{"compound": "tetragonal ordered MgS0.8Te0.2", "space_group": "I-4m2, #119", "method": "HSE", "volume [Å³ per atom]": 25}
{"compound": "tetragonal WCu2In", "space_group": "P4/mmm, #123", "method": "HSE12s+SOC", "volume [Å³ per atom]": 15}